Computed values

Task: estimate the r2SCAN result for the (110) surface plane of Sc-Ir-Bi compound ScIrBi (F-43m, No. 216) (9.0 Å film).
Answer: specific surface energy 1.13 J m-2

Task: estimate the r2SCAN result for a Sn₃TeSe₃(001) slab (P2₁/m, No. 11) (11.6 Å film).
Answer: specific surface energy 0.18 J m-2

Task: estimate the vdW-DF-C09 result for the (110) surface of Nb2MoNi (P4/mmm) (9.1 Å film) (remark: doubtful: it includes the strain energy of another functional's geometry).
Answer: specific surface energy 2.76 J m-2

Task: estimate the HSE06 result for the (10-10) surface plane of Sc-Fe-Co compound Sc₂FeCo₃ (P6₃/mmc, No. 194) (4.2 Å film) (remark: doubtful: it includes the strain energy of another functional's geometry).
Answer: specific surface energy 1.61 J m-2

Q: What does PET-MAD-S 1.6 (machine-learned potential) give for the (010) surface plane of MgCd₂Zn₂S₅ (magnesium cadmium zinc sulfide) (Cm, No. 8) (3.9 Å film)?
A: The specific surface energy is 0.43 J m-2.

Q: What does HISS+SOC give for the (001) surface of WTiO4 (P21) (5.1 Å film) (remark: doubtful: it includes the strain energy of another functional's geometry)?
A: The specific surface energy is 1.29 J m-2.

Task: estimate the PET-OMat-S (machine-learned potential) result for the (11-20) surface plane of MgSc₂Se (magnesium scandium selenide) (R-3m, No. 166) (5.4 Å film).
Answer: specific surface energy 0.83 J m-2

Q: What does HSE06 give for the (100) surface plane of W-Mo compound W₅Mo₄ (C2/m, No. 12) (9.4 Å film) (remark: doubtful: it includes the strain energy of another functional's geometry)?
A: The specific surface energy is 4.32 J m-2.

Q: What does PBEsol give for the (311) surface plane of Mn₃Ge (manganese germanide) (Pm-3m, No. 221) (5.4 Å film) (remark: doubtful)?
A: The specific surface energy is 2.31 J m-2.

Q: What does PET-MAD-S 1.6 (machine-learned potential) give for a calcium nitride(11-20) slab (P-3m1, No. 164) (9.6 Å film)?
A: The specific surface energy is 1.08 J m-2.

Task: estimate the HSE06 result for the (010) surface plane of Sr-Rh-Ga compound SrRh₂Ga₂ (Fddd, No. 70) (5.2 Å film) (remark: doubtful: it includes the strain energy of another functional's geometry).
Answer: specific surface energy 1.34 J m-2

Q: What does HSE06 give for a Mg₂Cd₂S₃Te(11-20) slab (R3m, No. 160) (6.3 Å film)?
A: The specific surface energy is 0.41 J m-2.

Task: estimate the PBEsol result for a Ta₃AsP₂(11-20) slab (P-6m2, No. 187) (6.6 Å film).
Answer: specific surface energy 2.62 J m-2

Task: estimate the PBEsol result for the (010) surface of TiSi2C3 (Imm2) (9.6 Å film).
Answer: specific surface energy 2.41 J m-2

Task: estimate the HSEsol result for the (110) surface plane of W-Rh-Zn compound W₂Rh₃Zn (P4/mmm, No. 123) (5.9 Å film) (remark: doubtful: it includes the strain energy of another functional's geometry).
Answer: specific surface energy 3.14 J m-2

Q: What does HSE12s give for the (100) surface plane of Sc-Ni-Al compound ScNi₂Al₂ (P4/nmm, No. 129) (5.7 Å film) (remark: doubtful: it includes the strain energy of another functional's geometry)?
A: The specific surface energy is 1.76 J m-2.

Task: estimate the PET-MAD-S 1.6 (machine-learned potential) result for the (11-20) surface of Cs4BeP2 (R-3m) (14.9 Å film).
Answer: specific surface energy 0.29 J m-2

Q: What does PET-MAD-S 1.6 (machine-learned potential) give for the (100) surface of Cs2CdGeTe4 (I-42m) (9.0 Å film)?
A: The specific surface energy is 0.19 J m-2.

Task: estimate the LDA result for the (110) surface plane of Ag-Cu compound AgCu₃ (P4/mmm, No. 123) (5.7 Å film) (remark: doubtful: it includes the strain energy of another functional's geometry).
Answer: specific surface energy 1.90 J m-2

Task: estimate the HISS result for the (110) surface plane of Zr-Nb-Pd compound Zr₂NbPd (P4/mmm, No. 123) (9.5 Å film) (remark: doubtful: it includes the strain energy of another functional's geometry).
Answer: specific surface energy 1.92 J m-2

Q: What does PET-OMAD-S (machine-learned potential) give for the (11-20) surface plane of Ti₄AuZnC₂ (titanium gold zinc carbide) (P-6m2, No. 187) (4.5 Å film)?
A: The specific surface energy is 2.31 J m-2.

Task: estimate the PET-OMat-S (machine-learned potential) result for the (10-10) surface plane of Hf₆In₂N (hafnium indium nitride) (P-3m1, No. 164) (10.8 Å film).
Answer: specific surface energy 1.35 J m-2

Q: What does PBEsol give for an InGa₄NAs₄(11-20) slab (R3m, No. 160) (3.9 Å film)?
A: The specific surface energy is 0.51 J m-2.

Task: estimate the HSE06 result for the (001) surface plane of Au-Cu-Sn compound Au₂CuSn₄ (C2/m, No. 12) (5.9 Å film) (remark: doubtful: it includes the strain energy of another functional's geometry).
Answer: specific surface energy 0.47 J m-2